Calculated properties

According to ωB97M-V/SMD//B3LYP-D4, the transition state in the aqueous oxidation of the Ge-Sn bond of GeH2(OH)-SnH3 (a cluster model of GeSn) by H2O2 (3 further explicit waters, etchant at 1 mol/L, one-step oxidation; at this point: Ge-O forms, Sn-O forms, Ge-Sn breaks, O-O breaks and 2 H transfers) (remark: probably too high, as this functional overestimates saddles with a long O-O bond) has a WBI of the Ge–Sn bond to the leaving group of 0.63, an intrinsic atomic orbital partial charge on the central germanium atom of 0.72 e, a net atomic charge of the leaving Sn from IAO population analysis of 0.64 e and a Wiberg bond order of the Ge–O bond being formed of 0.29.

At the ωB97M-V/SMD//B3LYP-D4 level, aqueous Ge(OH)3-SnH3 (before any attack on the bond shown by the dash) shows a WBI of the Ge–Sn bond to the leaving group of 0.86, an intrinsic atomic orbital partial charge on the central germanium atom of 1.27 e, a net atomic charge of the leaving Sn from IAO population analysis of 0.58 e, an E<sub>HOMO</sub> of -9.668 eV and a LUMO eigenvalue (state may have diffuse character) of 0.619 eV.